Calculated properties

TASK predicts that a single arsenic vacancy near the interface of fully strained In0.5Al0.5As on (001)-oriented In0.5Ga0.5As (in the In0.5Al0.5As, 2.2 Å away from interface 1, site bonded to 2 aluminum and 2 indium atoms) (remark: one site in one model; one charge is only metastable; the defect moves or rebonds away from this site; not converged with the cell's size; the same calculation in HSE06 missed its lab check) has a -1/-3 CTL relative to the In0.5Ga0.5As VBM of 1.22 eV.

r2SCAN+rVV10//rev-vdW-DF2 gives SiH3Cl* → SiH2Cl* + H*, Co/Si-terminated CoSi(100), 0.6 iPr-dad nm⁻² precoverage (1.56 nm² cell, iPr-dad: 1,4-diisopropyl-1,4-diazabutadiene) (remark: not checked against measurements; it may split as it lands; the slab's lower magnetic state isn't used) a reaction energy for separately adsorbed reactants and products of -0.44 eV.

PBEsol on r2SCAN geometries predicts that a Sc substitutional on Hf (ScHf) in hexagonal HfB2 (P6/mmm, no. 191) (chemical-potential range limited by precipitation of the pure elements or by vacancies forming spontaneously, without other compounds as competing phases) (remark: not checked against measurements; may not be converged with the cell's size) has a solution energy of Sc under Hf-rich conditions, relative to bulk Sc of -0.01 eV and a solution energy of Sc under B-rich conditions, relative to bulk Sc of -3.25 eV.

DFT (r2SCAN) predicts that a Zn atom (bonded to 4 O; 3.25 Å from the defect) at interstitial H (charge +1; as a hydroxyl; nearest metals Zn at 2.4 Å, In at 2.5 Å, Zn at 2.5 Å, In at 2.6 Å and Zn at 2.7 Å) in amorphous In-Ga-Zn oxide (In:Ga:Zn = 1:1:4) (remark: such values missed their lab check; a learned potential made the glass; includes a lasting rearrangement of the glass) has an electric quadrupole interaction constant C_Q(⁶⁷Zn) of 36.6 MHz and an EFG tensor asymmetry of 0.39.

harmonic transition-state theory on r2SCAN+rVV10//rev-vdW-DF2 predicts that N2O* → NO* + N* on Ru(0001) precovered with 4.9 C2H5/nm² (A = 1.02 nm²) (remark: the same calculation in rev-vdW-DF2 missed its lab check on clean surfaces' barriers; the layer has a lower arrangement that the search missed; the layer rearranges into a higher form than its reference, and a lower one may exist; the search may have missed a lower arrangement of the layer; any barrier to entering the layer is left out) has a log10(reaction probability per collision from the gas) at 300 °C, site blocking by the layer ignored of 0.0.

RPBE//rev-vdW-DF2 gives Ni(cyclo[C(CHCH3)CHCHCHCH])(EtCp) adsorbed on Ni/Si-terminated NiSi(111) precovered with 1.3 (EtCp) per nm² (A = 1.54 nm²) (remark: the same calculation in rev-vdW-DF2 missed its lab check on clean surfaces; an adsorbed state may be short-lived) a change in adsorbate binding energy from the clean surface (positive = weakened, negative = strengthened) of 0.57 eV.

ωB97X-D3(BJ) gives gaseous Mg(iPr)2⁻ (doublet, anion of: diisopropylmagnesium) a Mg partial atomic charge (Hirshfeld) of 0.06 e, a Hirshfeld charge on each isopropyl ligand of -0.53 e, a Hirshfeld spin population on the Mg atom of 0.76 and a Hirshfeld spin population on each isopropyl ligand of 0.12.

HSE06 on r2SCAN geometries gives an O atom (bonded to 2 Ga and 1 Zn; 3.00 Å from the defect) at an O vacancy (charge 0; the missing O was bonded to 2 Ga and 1 Zn; nearest metals Ga at 1.7 Å, Zn at 1.7 Å, Ga at 2.4 Å, Ga at 3.2 Å and Ga at 3.5 Å) in amorphous Ga-Zn-O with Ga:Zn = 2:1 (remark: such values missed their lab check; a learned potential made the glass) a NQCC C_Q for ¹⁷O of 4.41 MHz.